According to optB88-vdW//rev-vdW-DF2, atomic O coadsorbed with 4.0 preadsorbed CHC per nm² on Rh(111) (1.01 nm² cell) (remark: the same calculation in rev-vdW-DF2 missed its lab check on clean surfaces; the surface itself rearranges) has a formation energy (against H2O(g) and H2(g)) of 0.37 eV and a change in adsorption energy from the clean surface (positive if weaker) of 0.21 eV.
At the HISS level, F interstitial in an amorphous In-Ga mixed oxide (In:Ga = 3:1 by moles of metal) (at a site where it rests at charge -1 as a fluoride ion, with F bonded to In at 2.07 Å, In at 2.08 Å, Fermi level at the conduction band minimum, against ½F2) (remark: a learned potential made the glass; not checked against measurements; one site in one model) shows a formation energy (charge -1) of -3.53 eV.
At the optB88-vdW//rev-vdW-DF2 level, PF2(ads) on Mo(110) (remark: the same calculation in rev-vdW-DF2 missed its lab check) shows a formation energy (against HF(g), PH3(g) and H2(g)) of -2.73 eV.
According to optB88-vdW//rev-vdW-DF2, IrF adsorbed on Ir(211) precovered with 11.0 O per nm² (1.09 nm² cell) (remark: the same calculation in rev-vdW-DF2 missed its lab check on clean surfaces; the layer rearranges into a higher form than its reference, and a lower one may exist; the search may have missed a lower arrangement of the layer) has a formation energy (against Ir(s), HF(g) and H2(g)) of 1.54 eV and a change in adsorption energy from the clean surface (positive if weaker) of 1.85 eV.
At the DD-PBE0 level, fluorine interstitial in melt-quenched amorphous InGaZnO4 (270 K/ps) (at a site where it rests at charge -1 as a fluoride ion, with F bonded to In at 2.15 Å, In at 2.16 Å, In at 2.55 Å, Fermi level at the conduction band minimum, against ½F2) (remark: a learned potential made the glass; not checked against measurements; one site in one model) shows a formation energy (charge -1) of -3.99 eV.
According to optB88-vdW//rev-vdW-DF2, CH2C(C)O(ads) on Ru(0001) (remark: the same calculation in rev-vdW-DF2 missed its lab check) has a formation energy (against CH4(g), H2O(g) and H2(g)) of 3.17 eV.
At the optB88-vdW//rev-vdW-DF2 level, SiH2N(CH3)2 adsorbed on Si/Ti-terminated C54-TiSi2(131) (axes a < b < c) (remark: the same calculation in rev-vdW-DF2 missed its lab check) shows a formation energy (against CH4(g), NH3(g), SiH4(g) and H2(g)) of -0.61 eV.
According to DFT-HSE06, an interstitial O2 molecule in amorphous In-Ga-Zn oxide (In:Ga:Zn = 1:3:6) (at a site beside a void where it rests at charge 0 as a triplet O2 molecule, with O bonded to no metal, and O bonded to no metal, Fermi level at the conduction band minimum, against O2 gas) (remark: a learned potential made the glass; not checked against measurements, and a related check on crystals missed; without dispersion; one site in one model) has a formation energy (charge 0) of 1.01 eV.